First-principles data

Task: estimate the r2SCAN result for Y₂CoIr (space group Fm3̄m, cubic).
Answer: modulus of the Co atomic spin moment with SO coupling 1.53 μB